Crystal & Case & Theory & Remark & Result \\
\hline
dimer-reconstructed Ge(100)-(2×1) surface with each dimer atom capped by one Cl & etch step (*Ge)GeCl3 + F(g) → *Ge• + GeCl3F(g) (F• breaking the last Ge-Ge back bond; once the site has reacted with 2 Cl2), 1.28 nm² cell & r2SCAN+rVV10 & not checked against measurements; includes the strain of a crowded layer & adsorption energy of the unreacted molecule (negative = exothermic) -0.62 eV; reaction energy ΔE = E(separated products) − E(separated reactants) -4.51 eV; energy of the adsorbed products relative to the separated reactants, before desorption -4.84 eV; energy to desorb the gaseous product 0.33 eV \\
α-cristobalite SiO2(101) with 4.9 single silanols per nm² & reaction La-O-H* + InMe3 → La-O-InMe2* + CH4 (next cycle's ligand exchange; following O-H* + LaCp3 → O-La(C5H5)2* + CpH and then O-La(C5H5)2* + H2O → O-La(C5H5)(OH)* + CpH and then O-La(C5H5)(OH)* + H2O → O-La(OH)2* + CpH; the grafted La is bonded to two O and two OH of the surface), 1.63 nm² cell & RPBE//r2SCAN+rVV10 & not checked against measurements; the reference surface relaxed to a lower form; the starting fragment isn't quite the equation's & energy of adsorption of the unreacted species (exothermic taken as negative) -0.08 eV; reaction energy after byproduct desorption, relative to the separated reactants -1.23 eV; energy of reaction with all products still adsorbed, relative to the isolated reactants -1.17 eV; energy of desorption of the volatile reaction product -0.06 eV \\
Si(100)-(2×1), with one Cl on each dimer atom & etch step Cl(g) → Cl (on its neighbour Si), with none of the surface's bonds parted (the first reaction of Cl• near the Si-Si back bond of (*Si)2(*SiCl)SiCl; doped with As; As in place of a subsurface Si, two bonds from the site), 1.18 nm² cell & RPBE//r2SCAN+rVV10 & not checked against measurements; without the halogen atom's spin-orbit coupling & adsorption energy of the unreacted molecule (negative = exothermic) -0.63 eV \\
amorphous Si$_3$N$_4$ substrate covered with NH$_2$ at 4.3 per nm² and NH at 4.3 per nm² & etch step (*N)Si(OH)3 + H2O(g) → *NH + Si(OH)4(g) (H2O breaking the last Si-N back bond; once the site has reacted with 2 H2O), at the Si that starts bonded to O at 1.63, O at 1.64, O at 1.64 and N at 1.71 Å, whose 1.71 Å bond breaks, 1.16 nm² cell & HSE06-D3(BJ)//r2SCAN+rVV10 & not checked against measurements; one patch of a glass that a learned potential made; one site of one small amorphous model; the surface is metastable, as it has a lower form & adsorption energy of the pre-reaction complex (negative if exothermic) -0.61 eV \\